DFT results

formula  system  theory  remark  shortest P-Al distance from the solute [Å]  shortest P-Sc distance from the solute [Å]  shortest P-N distance from the solute [Å]  V_Vor(P solute) [Å^3]
P substituting for Sc at the coincidence interface of Al3Sc(111) with N-terminated wurtzite AlN(000-1)  most stable site, one solute atom per 1.16 nm², matched at 4:13 surface cells, rotated by 13.9°, AlN strained by 3.2% and 3.2%  r2SCAN meta-GGA  an idealized interface, with no sites tried inside the AlN  2.35  2.70  3.14  18.3